1. β-Si3N4(0001) surface terminated with 6.0 Si-H and 6.0 NH groups per nm², reaction N-H* + Ru(tmm)(CO)3 → N-Ru(CO)3(tmm·H)* (Ru(tmm)(CO)3 = tricarbonyl(trimethylenemethane)ruthenium), 1.50 nm² supercell: optB88-vdW//r2SCAN+rVV10 (remark: r2SCAN+rVV10 missed its lab check on barriers) barrier height measured from the adsorbed state 2.82 eV, ETS relative to the separated reactants 2.17 eV
2. clean Co(0001) surface, reaction HfCpCl3 → Hf(C5H5)Cl2* + Cl* (HfCpCl3 = trichloro(cyclopentadienyl)hafnium), 0.84 nm² supercell: optB88-vdW//r2SCAN+rVV10 (remark: r2SCAN+rVV10 missed its lab check on barriers) barrier height measured from the adsorbed state 0.00 eV, ETS relative to the separated reactants -1.71 eV
3. amorphous Ta2O5 with 4.7 OH per nm², carrying the product of Ru(PhEt)(Et-chd) → RuC8H12* + C8H10* (and then C8H10 leaves to the gas), reaction Ru(Et-chd)* + H2 → RuH(Et-chd·H)*, 1.27 nm² supercell: r2SCAN+rVV10 (remark: not checked against measurements; a barrierless path may exist; a lower path may exist; includes a rearrangement of the surface; one patch of a glass that a learned potential made; the precursor's own reaction is doubtful; the slab has a lower form) barrier height measured from the adsorbed state 0.74 eV
4. amorphous SiO2 with 4.1 OH per nm², reaction O-H* + Ni(dmap)2 → O-Ni(dmap)* + Hdmap (Ni(dmap)2 = bis(1-dimethylamino-2-propoxo)nickel) at a full inhibitor layer of (dimethylamino)trimethylsilane (bound by SiMe3(NMe2) + H* → SiC3H9* + C2H7N; 2.8 per nm²), 1.45 nm² cell: r2SCAN+rVV10 (remark: not checked against measurements; crowded by its periodic images; from a constrained structure, not a true saddle; its electronic state is in doubt; one patch of a glass that a learned potential made; the slab has a lower form) barrier height measured from the adsorbed state 2.84 eV
5. bare TiN(100) surface, reaction CCTBA → Co2(CO)6* + C6H10* (CCTBA = dicobalt hexacarbonyl tert-butylacetylene) at a full inhibitor layer of butanethiol (bound by BuSH → C4H9S* + ½ H2; 5.6 per nm²), less one molecule per cell,, 1.78 nm² supercell: rev-vdW-DF2//r2SCAN+rVV10 (remark: not checked against measurements; a surface atom is drawn up, over an unknown barrier; from a constrained structure, not a true saddle; its electronic state is in doubt; the inhibitors move aside, over an unknown barrier; the reference layer relaxed to a lower form) barrier height measured from the adsorbed state 6.97 eV
6. (2×1)-reconstructed Si0.5Ge0.5(100) with each dimer atom capped by one H, reaction MoO2Cl2 → MoO2Cl2* (in which the surface's Ge-Si bond parts), 1.22 nm² supercell: rev-vdW-DF2//r2SCAN+rVV10 (remark: r2SCAN+rVV10 missed its lab check on barriers; a spin crossing wasn't calculated; one random arrangement of the alloy) barrier height measured from the adsorbed state 0.88 eV, ETS relative to the separated reactants 0.50 eV
7. bare a-Al2O3, reaction Mo(PhEt)2 → Mo(PhEt)* + PhEt (Mo(PhEt)2 = bis(ethylbenzene)molybdenum), 1.11 nm² supercell: optB88-vdW//r2SCAN+rVV10 (remark: r2SCAN+rVV10 missed its lab check on barriers; a lower path may exist; crowded by its periodic images; from a constrained structure, not a true saddle; includes a rearrangement of the surface; one patch of a glass that a learned potential made) barrier height measured from the adsorbed state 1.26 eV
8. clean Cu(111) surface, reaction SiMe2Cl2 → SiC2H6Cl* + Cl* (SiMe2Cl2 = dichlorodimethylsilane), 0.88 nm² supercell: RPBE//r2SCAN+rVV10 (remark: r2SCAN+rVV10 missed its lab check on barriers) barrier height measured from the adsorbed state 1.32 eV, ETS relative to the separated reactants 1.73 eV
9. hydroxylated monoclinic HfO2(-111) slab with a terminal OH density of 2.3 nm⁻² and a bridging OH density of 2.3 nm⁻², reaction Ru(EtCp)2 → Ru(EtCp)* + EtCp* (Ru(EtCp)2 = bis(ethylcyclopentadienyl)ruthenium), 1.31 nm² supercell: ωB97M-V//r2SCAN+rVV10 (remark: r2SCAN+rVV10 missed its lab check on barriers) barrier height measured from the adsorbed state 2.90 eV, ETS relative to the separated reactants 1.69 eV
10. amorphous WO3 with 4.1 OH per nm² (a model of tungsten's native oxide), carrying the product of O-H* + Ru(dmbd)(CO)3 → O-Ru(CO)3(dmbd·H)*, reaction Ru(CO)3(dmbd·H)* + H2 → RuH(CO)3(dmbd·H)* + H* (with that H on an atom that held the fragment), 1.46 nm² supercell: rev-vdW-DF2//r2SCAN+rVV10 (remark: not checked against measurements; an unconfirmed saddle; one patch of a glass that a learned potential made) barrier height measured from the adsorbed state 1.17 eV, ETS relative to the separated reactants 1.05 eV
11. clean Ru(0001) surface, reaction Hf(MeCp)2Me2 → C14H19Hf* + H* (by C-H scission; Hf(MeCp)2Me2 = dimethylbis(methylcyclopentadienyl)hafnium), 1.57 nm² supercell: optB88-vdW//r2SCAN+rVV10 (remark: r2SCAN+rVV10 missed its lab check on barriers; a higher saddle may lie on the way; a lower path may exist; the adsorbed molecule has a nearly broken bond) barrier height measured from the adsorbed state 0.43 eV
12. (0001)-oriented wurtzite ZnO with a hydroxyl-terminated surface carrying 5.6 bridged OH groups/nm², reaction O-H* + Ru(dmbd)(CO)3 → O-Ru(CO)3(dmbd·H)* (Ru(dmbd)(CO)3 = tricarbonyl(2,3-dimethylbutadiene)ruthenium), 1.08 nm² supercell: r2SCAN+rVV10 (remark: this method missed its lab check on barriers; a lower path may exist; a lower, reacted state exists; the polar slab has an unscreened field) barrier height measured from the adsorbed state 1.68 eV
13. wurtzite CoO(0001) with 5.7 bridging OH per nm² (a model of cobalt's native oxide), reaction C6H11* + H2O → C6H12O + H* at a full inhibitor layer of 3-hexyne (bound by hexyne + H* → C6H11*; 2.8 per nm²), 1.40 nm² cell: optB88-vdW//r2SCAN+rVV10 (remark: r2SCAN+rVV10 missed its lab check on layers' densities and losses; a higher saddle may lie on the way; a lower path may exist; includes a rearrangement of the surface; this method nearly closes the oxide's gap) barrier height measured from the adsorbed state 2.04 eV
14. hydroxylated monoclinic ZrO2(-111), with 4.5 bridging OH per nm², carrying the product of O-H* + Ru(cymene)(chd) → O-Ru(cymene)(chd·H)*, reaction Ru(cymene)(chd·H)* + H2 → RuH(cymene)* + chd·H2, 1.33 nm² supercell: optB88-vdW//r2SCAN+rVV10 (remark: not checked against measurements; a lower path may exist) barrier height measured from the adsorbed state 0.75 eV, ETS relative to the separated reactants 0.64 eV
15. bare cubic TaN(100), distorted, reaction Si(nPr)(OMe)3 → C6H15O3Si* + H* (by C-H scission, on the surface's metal atoms; Si(nPr)(OMe)3 = trimethoxy(propyl)silane), 1.54 nm² cell: optB88-vdW//r2SCAN+rVV10 (remark: r2SCAN+rVV10 missed its lab check on barriers; a structure isn't fully relaxed; its electronic state is in doubt; the ideal slab's distortion is peculiar to this cell) barrier height measured from the adsorbed state 1.34 eV, ETS relative to the separated reactants -1.69 eV
16. bare W(110), reaction MoCl5 → MoCl4* + Cl* at a full inhibitor layer of imidazole (bound by imidazole → C3H3N2* + ½ H2; 6.1 per nm²), 1.48 nm² cell: optB88-vdW//r2SCAN+rVV10 (remark: not checked against measurements; the adsorbed precursor is ionized, so this holds only at about one per cell; the inhibitors move aside, over an unknown barrier) barrier height measured from the adsorbed state 1.88 eV
17. Si(110) covered by a monolayer of hydrogen (one atom bound to each uppermost Si), reaction Si3H8 → SiH(SiH3)2* + H* (opening one of the surface's Si-Si bonds), 1.25 nm² supercell: r2SCAN+rVV10 (remark: this method missed its lab check on barriers) barrier height measured from the adsorbed state 2.49 eV, ETS relative to the separated reactants 2.16 eV
18. bare Pt(111), reaction C5H7O2* + H2O → Hacac + OH* at a full inhibitor layer of acetylacetone (enol) (bound by Hacac → C5H7O2* + ½ H2; 2.4 per nm²), 1.67 nm² cell: RPBE//r2SCAN+rVV10 (remark: r2SCAN+rVV10 missed its lab check on layers' densities and losses; a higher saddle may lie on the way) barrier height measured from the adsorbed state 1.47 eV, ETS relative to the separated reactants 1.63 eV
19. OH-terminated a-MoO3 (4.1 OH/nm²) as a model for molybdenum native oxide, reaction O-H* + RuCp2 → O-Ru(C5H5)* + CpH (RuCp2 = bis(cyclopentadienyl)ruthenium), 1.46 nm² supercell: rev-vdW-DF2//r2SCAN+rVV10 (remark: r2SCAN+rVV10 missed its lab check on barriers; a structure isn't fully relaxed; an electron probably moves on adsorption; from a constrained structure, not a true saddle; its electronic state is in doubt; one patch of a glass that a learned potential made; the adsorbed molecule is an ion) barrier height measured from the adsorbed state 1.98 eV
20. amorphous TiO2 with 4.1 OH per nm², carrying the product of O-H* + Ru(chd)(CO)3 → O-Ru(CO)3(chd·H)*, reaction Ru(CO)3(chd·H)* + H2 → RuH(CO)3* + chd·H2, 1.46 nm² supercell: optB88-vdW//r2SCAN+rVV10 (remark: not checked against measurements; one patch of a glass that a learned potential made) barrier height measured from the adsorbed state 1.17 eV, ETS relative to the separated reactants 1.04 eV, reaction energy with the products still adsorbed, referenced to the separated reactants 0.24 eV, reaction energy to the fully separated products, referenced to the separated reactants 1.15 eV, E(separated products) − E(separated reactants), with the surface annealed 0.47 eV, gaseous product desorption energy 0.91 eV